formula; symmetry; case; functional; remark; surface formation energy [J/m²]
Al4SnBi2Te; I-42m; (101)-oriented surface; r²SCAN+rVV10; -; 0.69
Cu2CdSnSeS3; Cm; (100)-oriented surface; r²SCAN+rVV10; may be polar; 0.62
Mo3Sb7; Im-3m; (411) surface; r²SCAN; -; 0.95
Tb2AgZn; P4/mmm; (102) surface; r²SCAN+rVV10; -; 1.30